Simulation summary

| crystal | symmetry | system | theory | remark | formation enthalpy [eV] |
|---|---|---|---|---|---|
| K5AuO2Te | P4/mmm | neutral Te-on-Au antisite, 36-atom cell, from the pure elements | r²SCAN+D3(BJ) | - | -0.09 |
| Si$_2$GeSn | I2$_1$2$_1$2$_1$ | neutral tin on the silicon site (SnSi) (next to 2 Ge and 2 Si), 32 atoms per supercell, pure elements as reference | PET-MAD-S 1.6 (machine-learned potential) | - | 0.12 |
| Ni$_2$Nb | I4/mmm | neutral nickel vacancy (VNi), 27-site supercell, μ_Ni at the Ni-rich limit | HSE06 | doubtful: it includes the strain energy of another functional's geometry | 1.96 |
| In7GaSe5S3 | P3m1 | neutral Se vacancy (site 2 of 5), 48-atom cell, from the pure elements | N12 | doubtful: it includes the strain energy of another functional's geometry | 1.94 |
| HfTi2NbN4 | P4mm | neutral Ti vacancy (site 1 of 2), 32-atom cell, from the pure elements | rev-vdW-DF2 | doubtful: it includes the strain energy of another functional's geometry | 2.99 |
| SnGa$_2$MgO$_6$ | P-3m1 | neutral gallium on the magnesium site (GaMg), 40 atoms per supercell, pure elements as reference | mBEEF | doubtful: it includes the strain energy of another functional's geometry | 1.96 |
| AlCu$_5$Ni$_2$ | Pbam | neutral aluminum on the nickel site (AlNi), 32 atoms per supercell, pure elements as reference | HSE06 | doubtful: it includes the strain energy of another functional's geometry | 0.21 |
| Zn$_3$HgCd$_3$S$_7$ | R3m | neutral cadmium vacancy (VCd) (site 2 of 3), 42 atoms per supercell, pure elements as reference | r2SCAN | - | 3.93 |
| Cs2ThBr5I | I4mm | neutral Br vacancy (3-fold site), 36-atom cell, from the pure elements | HSE06 | - | 3.94 |
| Al$_5$Cu$_2$ | R-3m | neutral copper vacancy (VCu), 49-site supercell, μ_Al at the Al-rich limit | PBEsol | - | 0.67 |
| Ga$_5$InP$_6$ | P-4m2 | neutral indium on the phosphorus site (InP) (site 1 of 3), 24 atoms per supercell, pure elements as reference | GAM | doubtful: it includes the strain energy of another functional's geometry | 3.72 |
| Ti2WCu | P4/mmm | neutral Cu vacancy, 32-atom cell, from the pure elements | BEEF-vdW | doubtful: it includes the strain energy of another functional's geometry | 1.49 |
| In$_3$PAs$_2$ | P6$_3$mc | neutral arsenic vacancy (VAs) (site 1 of 2), 36 atoms per supercell, pure elements as reference | rMS-RPBEl | doubtful: it includes the strain energy of another functional's geometry | 2.15 |
| AgYSr$_2$Se$_4$ | P2/m | neutral native selenium interstitial (Se$_\text{i}$), 32 atoms per supercell, pure elements as reference | MACE-MPA-0 (machine-learned potential) | - | 0.93 |
| Hf$_2$AsP | R3m | neutral interstitial carbon atom (C$_\text{i}$), 52 atoms per supercell, pure elements as reference | r²SCAN+SOC | doubtful: it includes the strain energy of another functional's geometry | 2.87 |
| Bi$_2$AuK$_5$ | R-3m | neutral potassium vacancy (VK) (next to 6 Bi and 8 K), 32 atoms per supercell, pure elements as reference | LDA | doubtful: it includes the strain energy of another functional's geometry | 1.20 |
| Ag$_6$BaP$_2$ | P4/mmm | neutral silver vacancy (VAg) (14-fold site), 36 atoms per supercell, pure elements as reference | HSE06 | doubtful: it includes the strain energy of another functional's geometry | 1.01 |
| Sn$_3$Y$_2$Sb | I4$_1$/amd | neutral yttrium vacancy (VY), 24 atoms per supercell, pure elements as reference | OFR2 | doubtful: it includes the strain energy of another functional's geometry | 3.62 |
| Cd$_2$Rb$_2$SSe$_2$ | C2/m | neutral sulfur on the selenium site (SSe), 28 atoms per supercell, pure elements as reference | r²SCAN+rVV10 | doubtful: it includes the strain energy of another functional's geometry | -0.05 |
| Ba3TaSn2O9 | P4/mmm | neutral Ba vacancy (site 1 of 2), 30-atom cell, from the pure elements | HSE06 | doubtful: it includes the strain energy of another functional's geometry | 2.91 |
| Hf2Sn2S5Se3 | P3m1 | neutral Hf interstitial, 48-atom cell, from the pure elements | PET-OMat-S (machine-learned potential) | doubtful: it includes the strain energy of another functional's geometry | -1.12 |
| V$_5$B$_2$P | I4/mcm | neutral phosphorus on the vanadium site (P$_\text{V}$) (14-fold site), 32 atoms per supercell, pure elements as reference | MACE-MPA-0 (machine-learned potential) | - | 1.06 |
| NbTi$_5$CN$_5$ | P3m1 | neutral nitrogen vacancy (VN) (site 5 of 5), 48 atoms per supercell, pure elements as reference | PBEsol | - | 2.89 |
| In$_4$P$_3$Sb | Pmm2 | neutral phosphorus vacancy (VP) (site 2 of 2), 32 atoms per supercell, pure elements as reference | r²SCAN+D3(BJ)-ATM | - | 2.74 |